Calculations on Cs1 H2 Na1 Pd1 (I4mm) (+1.5% (001) biaxial strain) with PBEsol yield a calculated band gap of 0.40 eV.